Calculated properties

We ran r2SCAN on Hf2Ge in I4/mcm (+1.6% biaxial strain in the (110) plane) and found that its out-of-plane strain normal to (110) is -0.966 %.
We ran BEEF-vdW on RuIn3 in P42/mnm and found that its mean atomic volume is 23.6 A^3/atom.
We ran PBEsol on Y3Pd2Mg7 in R-3m and found that its formation energy is -0.27 eV atom⁻¹.
When lanthanum lutetium oxide (LaLuO3) in R-3c is calculated with PBEsol, the conduction-band effective mass is 0.60 mₑ.
We ran r2SCAN on Zr3Pt in Cmcm and found that its ΘD (elastic) is 237.9 K.
We ran HSE06 on Pb7S5Se2 in C2/m and found that its lattice parameter a is 18.57 Å, its b-axis lattice constant is 4.262 Å, its c-axis lattice parameter is 10.44 Å, its D_calc is 7.667 g/cc, its mean nearest-neighbour distance is 2.995 Å and its lattice parameter β (conventional cell) is 112.0 °.
When TiTaFeCo in F-43m (-3% biaxial strain in the (001) plane) is calculated with LDA (VWN), the net magnetization is 0.00 Bohr magnetons per atom.
We ran PBEsol on cobalt monoboride (CoB) in P-6m2 (on the lattice of RuB) and found that its net magnetization is 0.17 Bohr magnetons per atom.
When TiOsFeAl in F-43m (+1.2% biaxial strain in the (001) plane) is calculated with WC, the theoretical energy band gap is 0.00 eV.
We ran SevenNet-l3i5 (machine-learned potential) on YTiCl6 in Fm-3m and found that its polycrystalline shear modulus in the Voigt-Reuss-Hill approximation is 17.58 GPa, its modulus of elasticity (Hill average) is 45.81 GPa, its C11 is 94.45 GPa, its C12 is 10.79 GPa, its C44 is 8.96 GPa and its Poisson's ratio (Voigt–Reuss–Hill average) is 0.303.
When PdO2F5 in P1 is calculated with r2SCAN+D3(BJ), the mean atomic volume is 12.2 A^3/atom.
When Y3LuS4Te2 in P-1 (P-1 order with 43% unlike pairs) is calculated with PET-OMAD-S+D3(BJ) (machine-learned potential), the mean atomic volume is 27.5 A^3/atom.
When C18H10F3NO6S4 in P-1 (at 1 GPa) is calculated with HSE06+D3(BJ) (remark: doubtful: the cell isn't fully relaxed), the theoretical smallest valence-to-conduction band gap at the same k-point is 1.797 eV.
We ran r2SCAN on Hf4AlC2As in P-6m2 and found that its formation energy is -0.97 eV atom⁻¹.
We ran PBEsol on Ba2PbZr3O9 in C2 (+1.2% biaxial strain in the (100) plane) (remark: doubtful) and found that its directionally averaged hole effective mass (harmonic mean) is 1.435 mₑ.
When niobium monosulfide (NbS) in P-6m2 (+1.5% uniaxial strain along [1-100]) is calculated with r2SCAN, the average DOS within approximately ±0.2 eV of the Fermi level is 0.607 states/eV per atom, the avg. Fermi velocity vF is 5.692 10⁵ m/s, the E_strained − E_unstrained is 2.661 meV/atom and the tension-positive uniaxial stress is 3.500 GPa.
We ran r2SCAN on ordered GeSe0.5Te0.5 in Cm (-1.5% biaxial strain in the (001) plane) and found that its mean atomic volume is 25.4 A^3/atom.
When Pt3CoCu6Al2 in Cm is calculated with r2SCAN, the mean atomic volume is 12.9 A^3/atom.
When ordered YPt2In0.5Ga0.5 in P-3m1 is calculated with PET-OMat-S (machine-learned potential) (remark: without LO-TO splitting), the highest phonon wavenumber at q = 0 (without LO–TO splitting) is 182 cm⁻¹.
We ran PBEsol on ordered In0.6Al0.4Sb0.4As0.6 in Imm2 (+1% biaxial strain in the (010) plane) and found that its mean atomic volume is 28.8 A^3/atom.
We ran SevenNet-0 (machine-learned potential) on BaGdO6I in P312 and found that its C44 is 29.34 GPa, its Poisson's ratio (Voigt–Reuss–Hill average) is 0.315, its longitudinal sound velocity vl (polycrystalline) is 4.523 km s⁻¹, its transverse sound velocity vt of the polycrystalline aggregate is 2.351 km s⁻¹ and its ΘD (elastic) is 301.1 K.
When In5AlP3Sb3 in P3m1 is calculated with HSE06 (remark: doubtful: it includes the strain energy of another functional's geometry), the formation energy is -0.23 eV atom⁻¹.
We ran PBEsol on Mn2IrCo2PdAl2 in Imma and found that its lattice parameter a is 5.962 Å, its b-axis lattice constant is 11.65 Å, its c-axis lattice parameter is 5.814 Å, its D_calc is 9.544 g/cc and its mean nearest-neighbour distance is 2.523 Å.
When In2Ga3Al2P7 in R3m is calculated with r2SCAN, the directionally averaged hole effective mass (harmonic mean) is 0.326 mₑ.
We ran HSE06 on AlAs in I4/mmm (remark: doubtful: it includes the strain energy of another functional's geometry) and found that its formation energy is -0.29 eV atom⁻¹. Experiment gives AlAs (F-43m) a formation enthalpy of -0.6 eV/atom.
When NiCu6Zn in P4/mmm (-1.5% biaxial strain in the (001) plane) is calculated with r2SCAN, the lattice parameter a is 5.009 Å, the c-axis lattice parameter is 3.647 Å, the D_calc is 9.170 g/cc, the mean nearest-neighbour distance is 2.488 Å, the minimum first-shell coordination distance d_min of Ni is 2.504 Å and the longest Ni bond length in the first coordination shell is 2.526 Å.
We ran rev-vdW-DF2 on ordered BiSe1.75S0.25 in Cm (-2.4% uniaxial strain along [010]) and found that its directionally averaged hole effective mass (harmonic mean) is 0.236 mₑ, its E_strained − E_unstrained is 2.900 meV/atom and its tension-positive uniaxial stress is -1.403 GPa.
We ran r2SCAN+D3(BJ) on Nb2MoTe6 in C2/m (+1% biaxial strain in the (100) plane) (remark: doubtful) and found that its average DOS within approximately ±0.2 eV of the Fermi level is 0.294 states/eV per atom.
When Li6H2ClF3 in Cm is calculated with HSE06, the ΘD (elastic) is 525.5 K.
When trirutile iron tellurate is calculated with HSEsol, the net magnetization is 1.11 Bohr magnetons per atom.
We ran SOGGA on ordered In0.25Ga0.75P0.75Sb0.25 in P3m1 and found that its min. optical phonon freq. at Γ (imag. as negative) is 40.54 cm⁻¹.
We ran PBEsol on InGaAlN3 in P3m1 (remark: doubtful) and found that its mean electronic dielectric constant ε∞ is 6.799 and its orientationally averaged refractive index in the long-wavelength limit is 2.607.